Computed values

DFT (PBEsol) run on Zr6CP5 [C2/m, #12] finished: ⟨d_NN⟩ (P site, 6-fold coordination) = 2.629 Å
DFT (r2SCAN) run on Ga3P2Sb [P2/m, #10] finished: ⟨d_NN⟩ (P site, 6-fold coordination) = 2.635 Å
DFT (r2SCAN) run on PNb2VO10 [Pm, #6] finished: ⟨d_NN⟩ (P site, 6-fold coordination) = 1.878 Å
DFT (PBE) run on Pb2BiPS6 [C2/m, #12] finished: ⟨d_NN⟩ (P site, 6-fold coordination) = 2.296 Å
DFT (PBEsol) run on TaNb2P3 [Cmmm, #65] (remark: doubtful: the result may have an error that comes from the set-up or the analysis) finished: ⟨d_NN⟩ (P site, 6-fold coordination) = 2.561 Å
DFT (PBEsol) run on Ag2BiPS4 [C2/m] finished: ⟨d_NN⟩ (P site, 6-fold coordination) = 2.529 Å
PBE+D3(BJ) run on GaPS2Se2 [P2/m, #10] finished: ⟨d_NN⟩ (P site, 6-fold coordination) = 2.372 Å
DFT (r2SCAN) run on ordered Ta0.25Nb0.75P [C2/m, #12] finished: ⟨d_NN⟩ (P site, 6-fold coordination) = 2.546 Å